{"compound": "a-In–Ga–Zn–O with cation ratio In:Ga:Zn = 4:1:1", "system": "O atom (bonded to 4 In; 2.67 Å from the defect) at interstitial H (charge -1; as H on metal; nearest metals Zn at 1.6 Å, In at 2.4 Å, Ga at 2.9 Å, In at 3.0 Å and In at 3.0 Å)", "method": "LAK on r2SCAN geometries", "remark": "such values missed their lab check; a learned potential made the glass; usually not the lowest form at this charge", "nuclear quadrupole coupling constant C_Q of ¹⁷O [MHz]": 2.10}
{"compound": "AlSb", "space_group": "F-43m", "system": "recoiling Al atom, bonded to 4 Sb, 144-atom cell at 0 K, kicked along [0.34 0.92 -1], 49° from pointing at a bonded neighbour, on a line that passes 1.1 Å from the Al atom 4.2 Å ahead, one trajectory after a recoil of 7.57 eV", "method": "r2SCAN molecular dynamics", "PKA displacement at t = 35.84 fs [Å]": 2.15, "PKA displacement at t = 54.35 fs [Å]": 2.99, "PKA displacement at t = 83.2 fs [Å]": 3.82, "PKA displacement at t = 122.16 fs [Å]": 4.30, "PKA displacement at t = 180.6 fs [Å]": 4.84, "PKA displacement at t = 273.12 fs [Å]": 5.24}
{"compound": "reaction ScI3* + Si* → ScI2* + SiI* on Sc/Si-terminated ScSi(010) (axes c < a < b)", "method": "harmonic transition-state theory on r2SCAN+rVV10//rev-vdW-DF2", "remark": "the same calculation in rev-vdW-DF2 missed its lab check on barriers; no saddle, and the path may rise further", "log10(kf/s⁻¹) at 200 °C, per site at unit coverages": -6.8, "log10(kf/s⁻¹) at 300 °C, per site at unit coverages": -3.5, "log10(kf/s⁻¹) at 400 °C, per site at unit coverages": -1.1, "log10 of the reverse reaction rate per site in s⁻¹ at unit coverages and 300 °C": 9.4}
{"compound": "fluorinated α-Al2O3(0001), with 5.1 terminal F and 5.1 bridging F per nm²", "system": "recoil ejection of Al from the surface, kick along the outward normal to the Al atom, which has 5 Al-O and 1 Al-F bonds to the surface and lies 3.24 Å below the highest atom, 1.37 nm² cell at 0 K, one trajectory after a recoil of 24.94 eV", "method": "r2SCAN molecular dynamics", "height of the Al atom above its initial position at 4.1 fs [Å]": 0.54, "height of the Al atom above its initial position at 8.49 fs [Å]": 1.07, "height of the Al atom above its initial position at 12.35 fs [Å]": 1.52, "height of the Al atom above its initial position at 17.22 fs [Å]": 2.06, "height of the Al atom above its initial position at 21.62 fs [Å]": 2.50, "height of the Al atom above its initial position at 27.46 fs [Å]": 3.04}
{"compound": "Hf_i in amorphous W50Si20N30", "system": "relaxed from the largest voids, mean over sites", "method": "r2SCAN meta-GGA", "remark": "not checked against measurements; a learned potential made the glass; the glass settled further at some sites", "heat of solution relative to bulk Hf [eV]": -1.76}
{"compound": "H loss from Si2H6* to give SiH3SiH2* and H* on the Si-terminated (112) facet of tetragonal-phase MoSi2 already carrying 16.9 F adatoms per nm²", "system": "1.24 nm² cell", "method": "rev-vdW-DF2", "remark": "not checked against measurements; the surface itself rearranges; the layer rearranges into a higher form than its reference, and a lower one may exist; the layer has a lower arrangement that the search missed; may include a further rebuilding of the surface", "ΔrE for separately adsorbed species [eV]": 0.60}
{"compound": "In on Mo's site in amorphous Mo2C", "system": "mean over sites", "method": "PBEsol on r2SCAN geometries", "remark": "not checked against measurements; a learned potential made the glass", "substitution energy with bulk In and bulk Mo as reference states [eV]": 1.58}
{"compound": "α-cristobalite SiO2(101) with 4.9 single silanols per nm²", "system": "band of the bend of OH bonded to Hf and Si (one mode per cell) at the reacting site before the step O-HfBr3* + H → O-HfBr2* + HBr (earlier: HfBr4 binds at O-H and loses Br as HBr), 1.6 nm² cell", "method": "GGA-PBEsol", "remark": "not checked against measurements", "IR intensity per cell with the field normal to the surface [km/mol]": 110}
{"compound": "a-In–Ga–Zn–O with cation ratio In:Ga:Zn = 2:3:1", "system": "O atom (bonded to 1 In and 2 Ga; 3.45 Å from the defect) at an O vacancy (charge 0; the missing O was bonded to 3 In; nearest metals In at 1.4 Å, In at 2.1 Å, In at 2.2 Å, Ga at 3.1 Å and Zn at 3.3 Å)", "method": "LAK on r2SCAN geometries", "remark": "such values missed their lab check; a learned potential made the glass", "nuclear quadrupole coupling constant C_Q of ¹⁷O [MHz]": 3.95}
{"compound": "SiH3CH3 on the Si-terminated IrSi(011) surface (axes b < a < c) with a precoverage of 5.1 F per nm²", "system": "1.57 nm² cell", "method": "optB88-vdW//rev-vdW-DF2", "remark": "the same calculation in rev-vdW-DF2 missed its lab check on clean surfaces; it may split as it lands", "adsorption energy ΔE_ads (exothermic negative) [eV]": -0.81}
{"compound": "OCCHCO/Rh(100)", "method": "rev-vdW-DF2", "remark": "this method missed its lab check", "ΔE_form with H2O, CH4 and H2 gases as the energy reference [eV]": 3.75}
{"compound": "Si0.5Ge0.5(100), with OH on each dimer's Si and H on its Ge, on alternate sides of the row", "system": "surface Si atom (bonded to Si and 2 Ge, and to Si of the adsorbate; 1.6 Å below the adsorbate-free surface's top heavy atom) beside reacted Si2H6 (split into SiH3 (on Si) and H4OSi (with OH from the slab, with no bond to the surface)), coverage 0.82 per nm²", "method": "r2SCAN+rVV10", "remark": "one random arrangement of the alloy; other products may be lower", "d(Si–Si) [Å]": 2.36, "minimum bond distance r_min(Si–Ge) [Å]": 2.40, "longest Si–Ge bond length [Å]": 2.45, "distance from Si to the bonded Si atom of the adsorbate [Å]": 2.33}
{"compound": "β-Ga2O3", "space_group": "C2/m", "system": "Be on Ga's site next to interstitial Li, charge 0, at a 4-fold site of Ga, Cs symmetry", "method": "RPBE at r2SCAN's lattice", "⟨d(Be–O)⟩ over 3 O neighbors of the defect Be [Å]": 1.567, "shortest Li–O bond length at the defect [Å]": 1.758}
{"compound": "HfN", "space_group": "Fm-3m", "system": "Ir on Hf's site, rich limits set by the pure elements or spontaneous vacancies, ignoring other compounds", "method": "PBEsol on r2SCAN geometries", "remark": "not checked against measurements", "dissolution energy of Ir from bulk Ir (Hf-rich) [eV]": 5.08, "dissolution energy of Ir from bulk Ir (N-rich) [eV]": 3.18}
{"compound": "a shorted capacitor of polar (Pca21) Hf0.5Zr0.5O2 (111) between Ru(0001) electrodes", "system": "6 cation planes thick, ordered alloy, hcp Ru strained to fit the film, abrupt single-domain model, polarization counted from cubic fluorite, polarized from bottom to top, with one added O atom just under cation plane 3 from the bottom (by its place in the cubic fluorite), one per 45 Å², neutral cell, planes counted from the interface that the polarization points away from", "method": "r2SCAN+rVV10", "remark": "not checked against measurements; the defect may be spread over several sites", "average Bader charge of the cations in cation plane 1 [e]": 2.62, "average Bader charge of the cations in cation plane 2 [e]": 2.67, "average Bader charge of the cations in cation plane 3 [e]": 2.67, "average Bader charge of the cations in cation plane 4 [e]": 2.67, "average Bader charge of the cations in cation plane 5 [e]": 2.67, "average Bader charge of the cations in cation plane 6 [e]": 2.53}
{"compound": "wurtzite gallium nitride", "space_group": "P63mc", "system": "Mn–F complex (Mn_Ga–F_i), charge -1, spin 2, about Cs symmetry, nucleus: Ga with 4 N at 1.89 to 1.96 Å, 3.23 Å from the atom with the most spin, mean of 2 alike", "method": "HSE06 hybrid DFT", "remark": "the isotropic part lacks core polarization", "⁶⁹Ga principal hyperfine coupling constant (smallest in magnitude) [MHz]": 7.69, "gallium-69 hyperfine parameter along the principal axis of second-strongest coupling [MHz]": 8.53, "⁶⁹Ga principal hyperfine coupling constant (largest in magnitude) [MHz]": 10.3}